Calculated properties

compound  symmetry  functional  arithmetic mean of the Voigt and Reuss shear moduli [GPa]  Hill-averaged Young's modulus [GPa]
orthorhombic B4ScV  Pmmm, #47  MACE-MPA-0 (machine-learned potential)  194.7  454.6